DFT results

Calculations on the W<sub>In</sub>-V<sub>In</sub> associate in cubic indium sesquioxide (charge +1, spin 1/2, on the In site with 6 O at a mean 2.18 Å and the In site with 6 O at a mean 2.19 Å, about C1 symmetry, nucleus: W with 6 O at 1.78 to 2.15 Å, part of the defect, 5.44 Å from the atom with the most spin) with HSE (remark: transition-metal guests' couplings missed their lab check; this charge is never the stable one; the PAW potential made test molecules' isotropic parts too large; the isotropic part lacks core polarization; in a test radical the isotropic part was over 25% off the all-electron value) yield a principal ¹⁸³W hyperfine coupling constant (smallest in magnitude) of 0.03 MHz, a ¹⁸³W hyperfine tensor principal value of intermediate magnitude of -0.03 MHz and a largest-magnitude principal value of the ¹⁸³W hyperfine tensor of -0.03 MHz.